Simulation summary

Q: What does rev-vdW-DF2 give for the reaction Ta(N(CH3)2)(NH)* → Ta(N(CH3)2)* + NH* on N-terminated ε-TaN(10-11) (remark: this method missed its lab check; the saddle has no imaginary mode on a rigid slab)?
A: The activation energy from the adsorbed reactant is 0.80 eV.